## ScRuSi [P-62m]
r²SCAN+rVV10 results
γ (most stable face and termination): 2.16 J m-2
Φ (lowest-energy face, lowest-energy termination): 2.86 eV

## TiN
DFT (r2SCAN) results
γ (most stable face and termination): 1.52 J m-2
Φ (lowest-energy face, lowest-energy termination): 2.74 eV

## Fe3Co5 [P4/mmm]
DFT (r2SCAN) results
γ (most stable face and termination): 2.42 J m-2
Φ (lowest-energy face, lowest-energy termination): 4.78 eV

## Cu2Sb-type MnAlGe [P4/nmm]
DFT (r2SCAN) results
γ (most stable face and termination): 1.19 J m-2
Φ (lowest-energy face, lowest-energy termination): 4.80 eV

## ullmannite-type PdSbS
r²SCAN+rVV10 results
γ (most stable face and termination): 0.70 J m-2
Φ (lowest-energy face, lowest-energy termination): 4.97 eV

## InMoZr2 [Fm-3m, #225]
DFT (r2SCAN) results
γ (most stable face and termination): 1.27 J m-2
Φ (lowest-energy face, lowest-energy termination): 4.37 eV

## ZnIrTi [P-3m1, #164]
DFT (r2SCAN) results
γ (most stable face and termination): 1.35 J m-2
Φ (lowest-energy face, lowest-energy termination): 4.60 eV

## half-Heusler SnNiTh
r²SCAN+rVV10 results
γ (most stable face and termination): 1.14 J m-2
Φ (lowest-energy face, lowest-energy termination): 3.44 eV